Simulation summary

According to RPBE//rev-vdW-DF2, the Ni2Al3(10-11) surface reaction AlH(N(CH3)2) → AlH + N(CH3)2 (Al termination, all species adsorbed) (remark: this method puts whole depositions too far uphill) has a reaction energy relative to isolated adsorbed species, without coadsorbate interactions of -0.34 eV.
At the RPBE//rev-vdW-DF2 level, scission of surface-bound CH2NH2 into surface-bound CH2 and NH2 on Pt(111) (remark: not checked against measurements) shows a reaction energy relative to isolated adsorbed species, without coadsorbate interactions of 0.66 eV.
At the optB88-vdW//rev-vdW-DF2 level, SiH3CH3(ads) → CH3(ads) + SiH3(ads) on Si-terminated MoSi2(112) (tetragonal phase) precovered with 8.1×10¹⁴ Cl atoms/cm² (slab cell with a surface area of 1.24 nm²) (remark: not checked against measurements; the surface itself rearranges; the layer rearranges into a higher form than its reference, and a lower one may exist; the layer has a lower arrangement that the search missed; may include a further rebuilding of the surface) shows a reaction energy relative to isolated adsorbed species, without coadsorbate interactions of 0.93 eV.
At the optB88-vdW//rev-vdW-DF2 level, the reaction CH3CH2OH* → CH2CH2OH* + H* on Ir(111) precovered with 2.9 PF3 per nm² (1.03 nm² cell) (remark: not checked against measurements) shows a reaction energy relative to isolated adsorbed species, without coadsorbate interactions of -0.10 eV.
According to RPBE//rev-vdW-DF2, the step Al(CH3CH(CH2)CH3)L* → AlL* + CH3CH(CH2)CH3* (L = N,N'-dimethylacetamidinate) on Al/Ru-terminated RuAl(110) (Me-amd: N,N'-dimethylacetamidinate) (remark: this method puts whole depositions too far uphill) has a reaction energy relative to isolated adsorbed species, without coadsorbate interactions of -0.49 eV.
According to optB88-vdW//rev-vdW-DF2, the reaction W((CH3)3CN)2(N(CH3)2)2* → W((CH3)3CN)(N(CH3)2)2* + (CH3)3CN* on W(110) (remark: this method puts whole depositions too far uphill) has a reaction energy relative to isolated adsorbed species, without coadsorbate interactions of -1.56 eV.
According to optB88-vdW//rev-vdW-DF2, the reaction N2H4* → 2 NH2* on Mo(110) precovered with 1.8 CH2CHCHCH2 per nm² (1.12 nm² cell) (remark: not checked against measurements; the layer has a lower arrangement that the search missed) has a reaction energy relative to isolated adsorbed species, without coadsorbate interactions of -3.06 eV.
According to RPBE//r²SCAN+rVV10, the reaction C2H2(g) → C2H2* (addition to dangling bonds; one C atom bonds to each site) at two top atoms that face each other across a trough (bare Si and bare Si) on otherwise H-saturated Si(110) (in-plane supercell area 1.25 nm²) (remark: not checked against measurements) has an overall reaction energy, from the separated reactants to the product of -2.28 eV.